The reaction Si-Si + NH3 → Si-NH2 + H-Si of one molecule with one Si-Si bond in silicon-rich hydrogenated amorphous silicon nitride (SiN:H) with 13% H (modelled as Si52N56H16) (at one 2.37 Å bond picked for a low product, with the attacked Si bonded to 3 N and 1 Si, and the leaving Si to 3 N and 1 Si at angles of 98°, 98° and 117° to the bond, in the product) was studied in r2SCAN+rVV10 (remark: the glass is a bond-switching model), where its distance between the attacked and leaving Si atoms equals 4.27 angstrom, its distance of the molecule's nitrogen atom from the attacked silicon atom equals 1.71 angstrom, its d(N_molecule–H_transferred) equals 5.57 angstrom and its distance between the leaving Si and the transferred H equals 1.47 angstrom.